crystal, system, functional, remark, reaction energy (each species adsorbed separately) [eV]
the reaction BF* → B* + F* on Mo(110) precovered with 23.2 B per nm², 1.12 nm² cell, r²SCAN+rVV10//rev-vdW-DF2, not checked against measurements, -0.16
scission of surface-bound CH3C(O)2CHC(CH3)O into surface-bound CH3C(CH)O and CH3C(O)O on Ir(211), -, r²SCAN+rVV10//rev-vdW-DF2, not checked against measurements, -1.78